Relaxed structures from a DFT study of a free-standing (110) film of 8 cation layers cut from monoclinic (P21/c) HfO2; with 3 HCl taken up on each face per 38 Å² cell

They can include metastable forms, forms that only their symmetry keeps from distorting, and reference structures, such as a clean host or a free molecule. Many lattices were held, and may come from another functional. Learned potentials proposed many of the starting structures, and made any amorphous part.

A film (6 Cl, 6 H, 16 Hf and 32 O atoms), relaxed in r2SCAN+rVV10:
60
Lattice="5.2489 0 0 -0.8223 7.2154 0 0 0 32.6" pbc="T T F"
H 2.845 1.639 6.986
H 1.374 1.56 7.517
O 2.194 2.096 7.536
Cl 4.922 0.309 7.709
Cl 4.612 4.151 7.755
H 2.736 2.112 8.796
Cl 1.662 6.432 9.355
O 3.214 2.151 9.77
O 0.536 2.035 10.023
Hf 4.61 0.404 10.143
Hf 4.647 3.754 10.078
O 4.427 5.746 10.62
O 1.135 4.109 11.188
Hf 1.958 2.228 11.518
Hf 1.001 6.022 11.796
O 3.279 0.45 11.878
O 3.713 3.361 11.881
O 0.662 0.557 12.002
O -0.296 5.485 13.428
O 2.316 5.576 13.382
O 1.855 2.708 13.527
Hf 4.544 0.053 13.613
Hf 3.638 3.837 13.842
O 4.47 2.004 14.196
O 1.067 0.318 14.795
Hf 1.094 5.713 15.171
Hf 1.019 2.288 15.34
O 2.885 6.849 15.454
O 2.42 4.003 15.629
O -0.203 4.062 15.553
O 2.323 1.832 16.968
O 4.946 1.773 17.045
O 1.037 6.202 17.143
Hf 3.724 3.547 17.257
Hf 3.649 0.122 17.426
O 3.677 5.517 17.802
O 0.273 3.832 18.402
Hf 1.106 1.998 18.756
Hf 0.199 5.783 18.985
O 2.888 3.128 19.071
O 2.427 0.26 19.216
O 5.04 0.35 19.17
O 4.081 5.278 20.596
O 1.031 2.474 20.717
O 1.464 5.386 20.72
Hf 2.92 7.029 20.802
Hf 2.786 3.608 21.08
O 3.609 1.727 21.41
O 0.316 0.09 21.978
Hf 0.096 2.082 22.52
Hf 0.134 5.432 22.454
O 4.208 3.801 22.575
O 1.53 3.685 22.828
Cl 2.259 6.62 23.243
H 2.008 3.724 23.802
Cl 0.133 1.684 24.842
Cl -0.179 5.528 24.888
O 2.551 3.738 25.061
H 3.37 4.276 25.081
H 1.9 4.192 25.614

A film (6 Cl, 6 H, 16 Hf and 32 O atoms), relaxed in r2SCAN+rVV10:
60
Lattice="5.2489 0 0 -0.8223 7.2154 0 0 0 31.1" pbc="T T F"
Cl 4.865 0.187 7.012
Cl 0.634 3.781 7.027
H 3.519 5.349 7.236
H 2.332 4.285 7.499
O 3.28 4.532 7.728
H 2.648 2.085 8.143
Cl 1.487 6.678 8.668
O 3.158 2.185 8.962
Hf 4.617 3.802 9.225
Hf 4.589 0.384 9.435
O 0.438 2.03 9.366
O 4.39 5.74 9.921
O 1.142 4.149 10.37
Hf 1.914 2.254 10.787
O 3.724 3.34 11.088
Hf 0.99 6.022 11.068
O 3.269 0.479 11.151
O 0.657 0.552 11.296
O 2.322 5.579 12.631
O -0.294 5.478 12.689
O 1.826 2.745 12.765
Hf 4.542 0.059 12.871
Hf 3.643 3.832 13.059
O 4.456 2.005 13.459
O 1.073 0.325 14.049
Hf 1.097 5.711 14.425
Hf 1.017 2.291 14.605
O 2.886 6.847 14.712
O -0.203 4.062 14.805
O 2.425 3.999 14.868
O 2.317 1.842 16.232
O 4.946 1.779 16.295
O 1.033 6.209 16.388
Hf 3.725 3.55 16.495
Hf 3.645 0.13 16.675
O 3.669 5.516 17.052
O 0.286 3.836 17.641
Hf 1.1 2.009 18.041
Hf 0.201 5.783 18.229
O 2.917 3.096 18.336
O 5.036 0.363 18.411
O 2.42 0.262 18.469
O 4.085 5.289 19.804
O 1.474 5.362 19.949
O 1.019 2.5 20.012
Hf 2.929 7.035 20.033
Hf 2.829 3.587 20.313
O 3.6 1.692 20.73
O 0.352 0.101 21.18
O 4.304 3.811 21.734
Hf 0.153 5.457 21.665
Hf 0.126 2.039 21.875
O 1.584 3.656 22.138
Cl 2.432 6.378 22.432
H 2.094 3.757 22.957
O 1.462 1.309 23.373
H 2.41 1.556 23.602
H 1.223 0.493 23.864
Cl 4.108 2.061 24.073
Cl -0.124 5.654 24.088
